Simulation summary

ωB97M-V//r2SCAN+rVV10 run on AlCl3 adsorbed on α-cristobalite SiO2(101) with 4.9 single silanols per nm², coverage 0.61 per nm², intact (remark: the same calculation in r2SCAN+rVV10 missed its lab check; counts from the monomer, though the vapour can be largely dimers) finished: Ead (negative values indicate attraction to the surface) = -1.68 eV
HSE06-D3//r2SCAN+rVV10 run on N₂O adsorbed on the clean α-Al₂O₃(0001) surface, not dissociated, surface concentration 0.73E14 cm-2 finished: Ead (negative values indicate attraction to the surface) = -0.71 eV